{"compound": "γ-tin(IV) nitride", "system": "P replacing N (P(N))", "method": "r²SCAN with HSE06 band edges", "remark": "further charges may be stable", "transition level above valence band (+4/0) [eV]": 1.02, "transition level below conduction band (+4/0) [eV]": 0.62}
{"compound": "gallium(III) nitride (GaN)", "system": "Si-Fe pair (Si(Ga)–Fe(Ga))", "method": "HSE06", "binding energy (positive if they attract) (Fermi level at the valence band's top) [eV]": 0.03, "binding energy (positive if they attract) (Fermi level at mid-gap) [eV]": 0.03, "binding energy (positive if they attract) (Fermi level at the conduction band's bottom) [eV]": 0.60, "binding energy (positive if they attract) (between neutral defects) [eV]": 1.05}
{"compound": "FeSb2Se4 (001) surface", "space_group": "C2/m, #12", "system": "outermost layer Se, subsurface Sb, from the bulk band edges", "method": "r²SCAN+rVV10", "electron affinity [eV]": 3.89}
{"compound": "Mg2CaAs2", "space_group": "P-3m1, #164", "system": "missing As atom (V(As)), growth conditions most conducive to defect formation", "method": "r²SCAN with HSE06 band edges", "remark": "further charges may be stable", "formation energy with Fermi level in mid gap [eV]": 1.23}